{"compound": "hexagonal ZrB2", "space_group": "P6/mmm, no. 191", "system": "Rh_i center", "method": "optB86b-vdW on r2SCAN geometries", "remark": "not checked against measurements; may not be converged with the cell's size; it pushes an atom of B off its site", "dissolution energy of Rh, referenced to bulk Rh [eV]": 7.45}
{"compound": "hexagonal MoC", "space_group": "P-6m2, no. 187", "system": "Au_Mo center", "method": "RPBE on r2SCAN geometries", "remark": "not checked against measurements", "defect formation energy of dissolved Au, chemical potentials fixed by bulk Au and bulk Mo [eV]": 4.81}